* NaAg₂PS₄ (P-42₁m): PBE+D4 average volume per atom 22.5 A^3/atom